First-principles data

Crystal	Case	Method	Remark	Log10 of the rate constant in cm³ molecule⁻¹ s⁻¹ (100 °C, high-pressure limit)	Log10 of the rate constant in cm³ molecule⁻¹ s⁻¹ (200 °C, high-pressure limit)	Log10 of the rate constant in cm³ molecule⁻¹ s⁻¹ (300 °C, high-pressure limit)	Log10 of the rate constant in cm³ molecule⁻¹ s⁻¹ (400 °C, high-pressure limit)
gas-phase conversion of the N,N'-dimethylacetamidinate complex Rh(Me-amd)(CO)₂ to RhH(Me-amd)Cl(CO)₂ by oxidative addition of HCl	Me-amd: N,N'-dimethylacetamidinate	transition-state theory with Eckart tunneling on r2SCAN-D4//ωB97X-D3(BJ)	the same calculation in ωB97M-V missed its lab check on rates; may be far slower at low pressure	-19.7	-18.4	-17.6	-16.9
vapor-phase oxidative addition (OA) step Ru(CO)₄ + NH₃ → RuH(NH₂)(CO)₄	-	transition-state theory with Eckart tunneling on PW6B95-D3(BJ)//ωB97X-D3(BJ)	the same calculation in ωB97M-V missed its lab check on rates; may be far slower at low pressure	-26.7	-24.0	-22.1	-20.7